When InS (β, orthorhombic, Pnnm) is measured, the band gap is 2.07 eV (indirect).
Q: What does HSE06+D3(BJ) give for InS (space group F-43m)?
A: The calculated electronic band gap is 0.0 eV.

Q: What does HSE give for SrLuAgSe$_3$ (space group C2/m)?
A: The calculated electronic band gap is 1.6 eV.

Experimentally, InSn (phase not stated) has a band gap of 0 eV (a metal, no gap).
Q: What does DFT-LDA give for InSn (space group P2$_1$/m)?
A: The calculated electronic band gap is 0.0 eV.

Task: estimate the HSE result for LaAg3In2 (space group Cmmm).
Answer: calculated electronic band gap 0.0 eV

Task: estimate the TASK result for LuTaSe$_4$ (space group P2/c) (uniaxial strain ∥ [010]: -2%).
Answer: calculated electronic band gap 1.1 eV

Experimentally, TiS2 (C6 (CdI2 type), P-3m1) has an optical gap of 0.7 eV (298 K, near-stoichiometric, slightly Ti-rich).
Task: estimate the GGA-PBEsol result for titanium(IV) sulfide (TiS$_2$) (space group I4/m) (remark: doubtful: the gap is so narrow that the bands may be crossed or inverted).
Answer: calculated electronic band gap 0.0 eV

Task: estimate the r2SCAN+rVV10 result for In$_2$BAlSb$_2$P$_2$ (space group P1).
Answer: calculated electronic band gap 0.6 eV

Q: What does r²SCAN give for Pb$_5$CdS$_5$Se (space group P3m1)?
A: The calculated electronic band gap is 0.8 eV.

Task: estimate the HSE result for Mg$_2$Pd$_2$Al (space group Immm) (uniaxial strain ∥ [001]: +0.5%).
Answer: calculated electronic band gap 0.0 eV

Task: estimate the r²SCAN result for TiZr4Zn3 (space group P4/mmm) (remark: doubtful: it relaxed to a cell whose proportions differ from the given one's by over 8%).
Answer: calculated electronic band gap 0.0 eV

Q: What does HSE give for Ti$_4$MoPd$_3$ (space group P4/mmm)?
A: The calculated electronic band gap is 0.0 eV.

Q: What does PBE0 give for KNCO (space group R3m)?
A: The calculated electronic band gap is 6.5 eV.

Q: What does TASK give for ordered CaMgSe$_{0.25}$S$_{0.25}$Te$_{1.5}$ (space group Pm)?
A: The calculated electronic band gap is 3.8 eV.

Q: What does HSE give for Lu$_2$Zr$_2$Ag (space group I4/mmm)?
A: The calculated electronic band gap is 0.0 eV.

Q: What does DFT-LDA give for ordered Sn$_{0.75}$Ge$_{0.25}$Te (space group Pm$\bar{3}$m)?
A: The calculated electronic band gap is 0.0 eV.

Task: estimate the GGA-PBEsol result for ZrPtO$_4$ (space group I4$_1$md).
Answer: calculated electronic band gap 1.1 eV

Task: estimate the HSE result for Mg$_2$HgZn$_3$Te$_6$ (space group P3m1) (using the Cd$_2$HgZn$_3$Te$_6$ cell parameters).
Answer: calculated electronic band gap 1.4 eV

Q: What does HSE give for CaMg$_3$Ta$_2$N$_6$ (space group P1) (using the CaMg$_3$As$_2$N$_6$ cell parameters)?
A: The calculated electronic band gap is 4.1 eV.

Task: estimate the r²SCAN result for Y2NiMg (space group P4/mmm).
Answer: calculated electronic band gap 0.0 eV

Task: estimate the DD-r2SCANH result for PH4Br (space group P4/nmm) (+3% shear strain between [100] and [001]).
Answer: calculated electronic band gap 6.5 eV

In the lab, unstrained ZnS (4H, P63mc) shows a band gap of 3.85 eV.
Task: estimate the HSE12 result for 4H-zinc(II) sulfide (uniaxial strain ∥ [11$\bar{2}$0]: -2%).
Answer: calculated electronic band gap 3.7 eV

Task: estimate the GGA-PBEsol result for ordered Zn$_{0.5}$Hg$_{1.5}$WO$_4$ (space group P1).
Answer: calculated electronic band gap 1.8 eV

Q: What does HSE give for Sr$_4$Sb$_2$O (space group I4mm) (uniaxial strain ∥ [001]: +1%)?
A: The calculated electronic band gap is 1.6 eV.

Experiment gives unstrained CrCo2Al (L2_1, Fm-3m) a band gap of 0 eV (metallic, no gap).
Task: estimate the HSE result for L21 CrCo$_2$Al (-1% (001) biaxial strain).
Answer: calculated electronic band gap 0.0 eV

Task: estimate the HSE result for lanthanum yttriate (LaYO$_3$) (space group P$\bar{6}$m2).
Answer: calculated electronic band gap 3.2 eV

When unstrained GaAs (zincblende, F-43m) is measured, the band gap is 1.4 eV.
Q: What does SCAN0 give for 2H-gallium(III) arsenide (-0.5% (11$\bar{2}$0) biaxial strain)?
A: The calculated electronic band gap is 2.1 eV.

Task: estimate the r²SCAN result for fluorite-type nickel disilicide (+2% biaxial strain in (001), no Poisson relaxation).
Answer: calculated electronic band gap 0.0 eV

Q: What does r²SCAN give for RuCuZn$_2$ (space group P4/mmm)?
A: The calculated electronic band gap is 0.0 eV.

Q: What does r²SCAN give for In2PAs (space group Pmc21)?
A: The calculated electronic band gap is 0.6 eV.

Q: What does HSE give for ZnZr$_3$ (space group Pmmn) (using the MgZr$_3$ cell parameters)?
A: The calculated electronic band gap is 0.0 eV.

When unstrained Li3Sb (β, Fm-3m) is measured, the band gap is 1.25 eV.
Task: estimate the HSE result for Li3Sb (space group Fm-3m) (+2% biaxial strain in the (001) plane).
Answer: calculated electronic band gap 1.1 eV

Task: estimate the rSCAN result for LaAuO$_2$ (space group R$\bar{3}$m).
Answer: calculated electronic band gap 2.8 eV